Q: What does HSE06 give for H4 Mg1 Rb2 in I4/mmm (lattice fixed to that of Cs₂MgH₄)?
A: The calculated minimum direct energy gap is 4.359 eV.

Q: What does r2SCAN give for Au2 Rb2 Se4 Th1 in C2/m (lattice fixed to that of Rb₂ThAu₂Te₄) (remark: without LO-TO splitting)?
A: The highest phonon wavenumber at q = 0 (without LO–TO splitting) is 175 cm^-1.

Task: estimate the HSE06 result for Cd2SeTe in P3m1.
Answer: calculated band gap 1.0 eV

Task: estimate the r2SCAN+rVV10 result for MnPt5 in Cmmm (+1% biaxial strain in the (010) plane).
Answer: DOS within ~0.2 eV of E_F 0.797 states/eV per atom, spin polarization ratio near the Fermi energy 21.17 % and largest local magnetic moment (spin contribution) 4.169 μ_B

Task: estimate the LAK result for Cu1 La1 Zn2 in F4̄3m.
Answer: enthalpy of formation -0.2 eV per atom

Q: What does r2SCAN+D4 give for Ba1 Br2 O2 Sr1 Zn1 in Cm?
A: The average high-frequency dielectric constant is 3.508 and the directionally averaged long-wavelength refractive index is 1.873.

Task: estimate the BEEF-vdW result for Pt1 S4 Se2 Ta2 in C2/m.
Answer: DOS within ~0.2 eV of E_F 0.170 states/eV per atom

Q: What does vdW-DF3-opt2 give for Hg3 S4 Zn1 in R3m?
A: The calculated band gap is 0.0 eV.

Task: estimate the r2SCAN+D3(BJ)+SOC result for Cd2 S1 Te1 in Pmn2₁.
Answer: cell volume per atom 29 Å^3/atom

Task: estimate the MACE-MPA-0 (machine-learned potential) result for Al1 O6 Sc1 Y2 in C2/m (remark: without LO-TO splitting).
Answer: highest phonon wavenumber at q = 0 (without LO–TO splitting) 687 cm^-1

Q: What does LDA give for InF in P4/nmm?
A: The cell volume per atom is 17 Å^3/atom.

Q: What does PBEsol give for N3 W1 Y1 in R3c (at p = 2.5 GPa) (remark: without LO-TO splitting)?
A: The highest phonon wavenumber at q = 0 (without LO–TO splitting) is 986 cm^-1.

Q: What does PBEsol give for MgZnSe2 in I-42d?
A: The enthalpy of formation is -0.9 eV per atom.

Task: estimate the GAM result for Ba1 La1 Nb1 O6 Sr1 in Cm (remark: doubtful: it includes the strain energy of another functional's geometry).
Answer: alloy formation enthalpy from the C2/m parent compounds Ba₂LaNbO₆ and Sr₂LaNbO₆ 4.480 meV/atom

Task: estimate the HSE06 result for La2OSe2 in Ibam.
Answer: enthalpy of formation -2.8 eV per atom

Q: What does PBEsol give for Fe1 Ni1 Pt2 in P4/mmm ((001) biaxial strain, ε = +0.5%) (remark: without LO-TO splitting)?
A: The highest phonon wavenumber at q = 0 (without LO–TO splitting) is 234 cm^-1.